Simulation summary

Task: estimate the vdW-DF-cx result for Zn4HfGeSi2N8 [P1].
Answer: m_e* 0.30 m₀

Q: What does r²SCAN give for Si2GeO6 [C222] (+2% biaxial strain in (001), no Poisson relaxation)?
A: The m_e* is 0.53 m₀.

Q: What does PBE give for Li2NbBiO6 [R3] (uniaxial [0001] strain of +2%, laterally clamped)?
A: The m_e* is 0.64 m₀.

Q: What does vdW-DF-C09 give for a 2D slab of WSSe (ε_xx = +4%, other strain components zero, x ∥ shortest lattice vector)?
A: The m_e* is 0.33 m₀.

Q: What does PBEsol give for BPO4 [P1] (-2% isotropic strain within the (001) plane)?
A: The m_e* is 0.84 m₀.

Q: What does r2SCAN+D3(BJ) give for beta-Li2SO4 (uniaxial strain ε = -1.5% along [010])?
A: The m_e* is 0.63 m₀.

Q: What does PBEsol give for Sc2TaNbO8 [P2]?
A: The m_e* is 1.96 m₀.

In experiments on unstrained C (diamond, Fd-3m), the electron mass is 0.386 m_e (single crystal, conductivity, time-resolved cyclotron resonance).
Q: What does revPBE+D3(BJ) give for lonsdaleite (C) (+0.8% isotropic strain within the (0001) plane)?
A: The m_e* is 0.36 m₀.

When unstrained SiC (4H, P63mc) is measured, the electron mass is 0.36 m_e (300 K).
Task: estimate the SCAN result for 4H-SiC [P6_3mc] (+1% isotropic strain within the (0001) plane).
Answer: m_e* 0.34 m₀

Task: estimate the PBE+D3 result for pyrite-type MgTe2 (+3% isotropic strain within the (111) plane) (remark: doubtful).
Answer: m_e* 0.50 m₀

Q: What does PBE give for Li3TaO4 [Pmn2_1] (uniaxial strain ε = -0.5% along [001])?
A: The m_e* is 0.69 m₀.

Q: What does r2SCAN+rVV10 give for Mg3GaAlO6 [R3m] (uniaxial strain ε = +1% along [0001])?
A: The m_e* is 0.36 m₀.

Q: What does LDA give for Cd4SSe2Te [Cm]?
A: The m_e* is 0.06 m₀.

Q: What does revPBE+D3(BJ) give for Bi4PO4I [C2/m] (+1.5% biaxial strain in the (001) plane)?
A: The m_e* is 0.14 m₀.

Q: What does PBEsol give for CdMnSeTe [Cm]?
A: The m_e* is 0.13 m₀.

Task: estimate the PW91 result for Cd4SSeTe2 [Pm] (remark: doubtful: the gap is so narrow that the bands may be inverted).
Answer: m_e* 0.05 m₀